We ran HSE06 with spin-orbit coupling on Mg2VN3 (Cmc21) and found that its electron density-of-states effective mass on the n side is 1.49 m0 and its calculated Eg^dir − Eg is 0.36 eV.
When Rb5CuO2S (P4/mmm) is calculated with HSE06 with spin-orbit coupling, the electron density-of-states effective mass on the n side is 0.70 m0 and the calculated Eg^dir − Eg is 0.02 eV.